Within binary-encounter-Bethe (BEB) theory on Hartree-Fock orbitals with an ωB97M-V threshold, gaseous GeFCl2 (name: dichlorofluorogermyl radical) (remark: not checked against measurements) is found to have an electron energy at the ionization cross section maximum of 77 eV.

Within r2SCAN + transition-state theory, interstitial H in non-crystalline Ga-Zn oxide of metal ratio Ga:Zn = 1:1 (sample-averaged value) (remark: a learned potential made the glass; the activation energy is too high, to judge by measurements) is found to have a log10(D [cm²/s]) (q = +1, T = 100 °C) of -16.7, a log10(D [cm²/s]) (q = +1, T = 200 °C) of -13.5, a log10(D [cm²/s]) (q = +1, T = 300 °C) of -11.4 and a log10(D [cm²/s]) (q = +1, T = 400 °C) of -9.9.